Calculated properties

r²SCAN+rVV10 predicts that substitutional K on the Mo site in 2H-molybdenum ditelluride has a Bader charge of the K atom (defect charge +1) of 0.65 e, a Bader charge of the K atom (defect charge 0) of 0.64 e, a Bader charge of the K atom (defect charge -1) of 0.63 e and a Bader charge of the K atom (defect charge -2) of 0.62 e. r²SCAN+rVV10 gives a 1T-PtSe2-monolayer-supported Sn5 cluster (energetically preferred 3D or upright adsorption geometry) a shortest Sn-Sn distance within the cluster of 2.83 Å, a shortest distance to a surface Se atom of 2.92 Å, a net Bader charge on the cluster of 0.54 e, a net Hirshfeld spin moment on the cluster of 0.0 μB and an adhesion energy against the free cluster frozen in this shape (positive if bound) of 1.94 eV. r²SCAN predicts that Hf on Si's site near the interface of monoclinic HfO2(001) on amorphous SiO2 (6.3 Å into the amorphous SiO2 from interface 2, at a site bonded to 4 O) (remark: one site in one model; shallow levels aren't counted) has a stable charge across the gap of monoclinic HfO2 of 0.00 e. GGA-PBEsol gives chemical (antisite) disorder in hexagonal Al3Y (P63/mmc, #194) (chemical long-range order 0.00 on a scale from 0 for random to 1 for ordered) (remark: the lattice partly rebuilt itself on relaxing; a cell changed shape, which a film might not allow) a density of 3.50 g/cm³ and a volume change from the perfect crystal with as many sites (uncertain by 0.5 points or more) of 5.2 %. DD-RSH-CAM predicts that substitutional Er on the Li site in ferroelectric lithium niobate has a zero phonon line (hole capture at charge +1) of 5.12 eV, a relaxation energy (hole capture at charge +1) of 0.80 eV, a mean phonon energy (hole capture at charge +1) of 95 meV, a lower bound on the Huang Rhys factor (hole capture at charge +1) of 8.4, a classical barrier to nonradiative capture (hole capture at charge +1) of 5.88 eV and an emission peak if radiative (hole capture at charge +1) of 4.33 eV. HSE06 ΔSCF on r²SCAN+rVV10 geometries gives a Cl atom (in Cl5Si2; bonded to Si; one of 5 alike) of reacted Si2Cl6 (split into Cl5Si2 (on As) and Cl (on Ga)) on clean In0.5Ga0.5As(110) (adsorbed at a surface density of 0.69 × 10¹⁴ per cm²) (remark: not checked against measurements; the alloy is an ordered stand-in; other products may be lower) a core-level Cl 2p3/2 binding-energy shift (relative to Cl bonded to Si in gaseous Si2Cl6) of -1.33 eV. HSE predicts that a Si₂O≡Si• centre near the interface of SiO2 on Si0.75Ge0.25(001) pseudomorphically strained to Si (0.7 Å into the Si0.75Ge0.25 from interface 2, total charge +1, reaction: Si-F → bare Si + F in a nearby bond) (remark: one path at one site in one model; not checked against measurements) has an energy of the final state relative to the neutral passivated site alone and a hole at the valence edge of Si0.75Ge0.25 of 1.79 eV. r²SCAN predicts that the La–Cu complex (La_{Hf}–Cu_{i}) in monoclinic hafnium oxide (charge 0, atom: O with 1 Cu at 1.96 Å, 2 Hf at 2.11 to 2.12 Å and 1 La at 2.44 Å, 2.0 Å from the defect) has a Bader charge of O (ground state) of -1.28 e and a change in the Bader charge of O (from the perfect crystal) of 0.02 e. rev-vdW-DF2//r²SCAN+rVV10 predicts that the reaction O-InMe2* + N2O → O-InMe(OMe)* + N2 (oxidant's insertion; following O-H* + InMe3 → O-InMe2* + CH4; the grafted In is bonded to one O and one OH of the surface) on hydroxylated In2O3(111) (bixbyite) with 3.4 μ-OH per nm² (calculated in a cell of 1.78 square nanometers) (remark: not checked against measurements) has an activation barrier (from the adsorbed state) of 1.88 eV, a transition-state energy (relative to the separated reactants) of 1.60 eV, a reverse barrier (from the adsorbed products) of 4.16 eV and an overall barrier (largest rise from any state to a later one, desorption included) of 1.88 eV. harmonic transition-state theory on rev-vdW-DF2 gives the dissociation of adsorbed CH3OH to adsorbed CH2OH and H on Ru(0001) with 2.5 preadsorbed acetylacetonate ligands per nm² (1.59 nm² cell, acac: acetylacetonate) (remark: this method missed its lab check on clean surfaces' barriers; the barrier may be too high, as the path starts above the reactants' lowest state) a log10 of the forward rate constant in s⁻¹ (200 °C) of 1.3, a log10 of the forward rate constant in s⁻¹ (300 °C) of 3.2, a log10 of the forward rate constant in s⁻¹ (400 °C) of 4.5, a log10 of the backward rate constant in s⁻¹ (300 °C, per site at unit coverages) of 1.8 and a log10 of the reaction probability per collision from the gas (300 °C, if the layer doesn't block it) of -7.0. HSE predicts that the Mg–H complex (Mg_{Al}–H_{i}) in theta-alumina (charge -1, spin 1/2, on the Al site with 6 O at a mean 1.93 Å, about C1 symmetry, nucleus: Mg with 6 O at 1.97 to 2.12 Å, part of the defect, 2.52 Å from the atom with the most spin) (remark: this charge is never the stable one; the isotropic part lacks core polarization) has an isotropic ²⁵Mg hyperfine coupling a of 0.88 MHz and an axial ²⁵Mg hyperfine coupling b (A∥ = a + 2b) of -0.15 MHz. r²SCAN ΔSCF on r²SCAN+rVV10 geometries predicts that an N atom (in C6H14N; bonded to 2 C, and to Ti of the surface) of the adsorbed product of the step SiH3(NiPr2) → SiH3* + NiPr2* on bare TiN(100) (coverage 0.86 per nm²) (remark: not checked against measurements; the product may have lower forms) has a core-level N 1s binding-energy shift (relative to N bonded to 2 C and Si in gaseous SiH3(NiPr2), after adding the adsorbate-free surface's work function) of -3.28 eV, an initial-state part of the N 1s shift (relative to N bonded to 2 C and Si in gaseous SiH3(NiPr2), after adding the adsorbate-free surface's work function) of -0.66 eV and a final-state (screening) part of the N 1s shift (relative to N bonded to 2 C and Si in gaseous SiH3(NiPr2), after adding the adsorbate-free surface's work function) of -2.62 eV. ωB97M-V//ωB97X-D3(BJ) gives gas-phase ion-pair production from WOCl4(thf) by electron impact, giving WCl4(thf)⁺ + O⁻ (thf: tetrahydrofuran) (remark: not checked against measurements) a thermochemical threshold energy at 0 K of 11.59 eV. r²SCAN+rVV10 gives the band of the symmetric N-C stretch of CH3 bonded to N (3 modes per cell) at the reacting site after the step O-SiMe3* + Sn(NMe2)4 → O-Sn(NMe2)3* + SiMe3(NMe2) (earlier: SiMe3(NMe2) binds at O-H and loses NMe2 as HNMe2) on OH-terminated α-cristobalite SiO2(101) with 4.9 single Si-OH groups per nm² (cell covering 1.6 square nanometres) (remark: the product may have lower forms) a mean length of the stretching bonds of 1.462 Å, a Cartesian force constant between the bond's two atoms (along the bond) of 19.7 eV/Å² and a share of the named motion in the band of 63 %. PBEsol on r²SCAN+rVV10 geometries gives (001)-oriented polar orthorhombic Hf0.5Zr0.5O2 (space group Pca2_1) between short-circuited (110)-oriented tungsten electrodes (abrupt-interface single-domain slab with 8 cation planes, ordered cation arrangement, film lattice imposed in plane on bcc W, zero of polarization at cubic fluorite, 1/2 F inserted at the top interface per topmost cation, P toward the bottom electrode) (remark: not checked against measurements) an out-of-plane electric field in the film (negative if it opposes the polarization) of 3.5 MV/cm. r²SCAN+rVV10 gives one N2 molecule in silicon-rich hydrogenated amorphous silicon nitride (SiN:H) with 13% H (modelled as Si52N56H16) (at one cell's bottleneck, in a ring of 8 Si and 6 N atoms, centred 1.22 Å from the nearest atom of the undisturbed glass, closest contact N to H 2.03 Å, at the transition state) (remark: the glass is a bond-switching model; for the intact gas, which may also react with the glass) a Bader charge of the molecule of -0.19 e, a bond length in the molecule of 1.118 Å, a largest displacement of an atom of the glass of 1.63 Å and a strain energy of the glass of 1.26 eV.